1. Hf4TaS6Te4 in P-3m1, point defect I_Te (site 2 of 2), 1/16 substitution: r²SCAN+D3(BJ) a-axis length 3.700 angstrom, unit-cell edge length c 31.46 angstrom, average of the 3 shortest interatomic distances from the doping site 2.923 angstrom, volume change per atom -0.015 %
2. Zr2N2S in P6_3/mmc, point defect As_S, 12.5% As doping: DFT-r2SCAN a-axis length 3.617 angstrom, unit-cell edge length c 12.97 angstrom, average of the 12 shortest interatomic distances from the doping site 3.022 angstrom, volume change per atom 0.782 %
3. lonsdaleite Ge (11-20), 4.0 Å thick hydrogen-passivated film: DFT-PBEsol centre-to-centre vertical distance between the film's highest and lowest atoms other than hydrogen 1.927 angstrom, shortest distance between non-H atoms 2.426 angstrom
4. NiP in Pbca, (010) surface, 10.3 Å film: DFT-PBEsol average nearest-neighbour interatomic distance 2.203 angstrom, film thickness t from the outermost nuclear positions 8.540 angstrom, shortest interatomic distance 2.167 angstrom